First-principles data

With ωB97M-V/SMD//B3LYP-D4, we obtain for the second transition state in the aqueous oxidation of the Si-Si bond of SiH(OSiH3)2-SiH3 (a cluster model of silicon's native oxide) by peracetic acid with HF (3 further explicit waters, etchant at 1 mol/L, its parts already together, multistep oxidation; at this point: Si-O forms, Si-Si breaks, O-O breaks and H transfer) a WBI(Si–Si_leaving) of 0.72, a q_IAO(central Si) of 1.27 e and an IAO charge q(Si) of the leaving atom of 0.34 e.
Calculations on an ordered monolayer of the thiol C11H25NS (R-SH → RS* + H*, R = 11-aminoundecyl, H* on a surface anion) on bare monoclinic HfO2(001) substrate (coverage 3.79 molecules nm⁻², 1 per surface cell) with rev-vdW-DF2 (remark: this kind of calculation missed its lab check; such tilts were far too large) yield a chain tilt with respect to the substrate normal of 50 deg.
Calculations on the reaction AlMe3 → AlMe2* + Me* (dissociative adsorption) on monolayer MoS2, with one top S in 16 missing (1.40 nm² supercell) with RPBE//r²SCAN+rVV10 (remark: r2SCAN+rVV10 missed its lab check on barriers; a spin crossing wasn't calculated; a structure isn't fully relaxed; its electronic state is in doubt; the path was followed in a higher electronic state) yield an E_a from the adsorbed state of 1.98 eV, an E_TS relative to separated reactants of 2.28 eV, a reverse barrier of 0.08 eV and a ΔE‡_overall, largest rise from any state to a subsequent one of 2.28 eV.
With r²SCAN+rVV10, we obtain for monoclinic P21/c HfO2 co-doped with Ga (9.38%) and V (9.38%) on the cation sublattice (fully relaxed, single Hf26Ga3V3O64 SQS) (remark: not checked against measurements) a computed energy band gap (counting any defect levels) of 2.22 eV.